AlN(0001), with NH2 on three in four of the top Al atoms and NH3 on the rest, carrying the product of Ru(chd)(CO)3 → Ru(chd)(CO)2* + CO, reaction Ru(chd)(CO)2* + H2 → Ru(chd)(CO)2(H2) (which leaves the surface), simulation cell cross-section 1.00 nm²
functional: r²SCAN+rVV10
remark: the polar slab has an unscreened field; the surface rearranged as it relaxed
Ru–H separation at the saddle point for the bond that forms: 2.55 Å
dTS(Ru–N) of the bond cleaved in the reaction: 2.44 Å
lower bound on the magnitude of the imaginary vibrational frequency at the transition state: 103 cm-1
zero-point energy difference between the transition state and the separated reactants: 0.04 eV

amorphous Si3N4 with 4.3 NH2 and 4.3 NH per nm², carrying the product of N-H* + Ru(cymene)(chd) → N-Ru(cymene)(chd·H)*, reaction Ru(cymene)(chd·H)* + H2 → Ru(chd·H)(H2)* + cymene (with the co-reactant's H-H bond parted), 1.16 nm² cell
functional: r²SCAN+rVV10
remark: crowded by its periodic images; one patch of a glass that a learned potential made; the reference surface relaxed to a lower form; the saddle covers only part of the step; the slab has a lower form; the surface rearranged as it relaxed
Ru–H separation at the saddle point for the bond that forms: 1.62 Å
Ru-C interatomic distance at the TS geometry (shorter of two bonds broken in the reaction): 2.25 Å
ruthenium–carbon distance in the transition state for the longer of the two such bonds broken in the reaction: 2.43 Å
lower bound on the magnitude of the imaginary vibrational frequency at the transition state: 689 cm-1
zero-point energy difference between the transition state and the separated reactants: 0.10 eV